Ni4Sn [R-3m] by PET-OMat-S (machine-learned potential) -> bulk elastic modulus 141 GPa